GGA-PBEsol run on wolframite-type gallium tantalate, under biaxial strain of +2.4% in the (001) plane, other dimensions fixed finished: strain energy E_s = 17.50 meV per atom, average in-plane normal stress (+ tensile, − compressive) = 10.38 GPa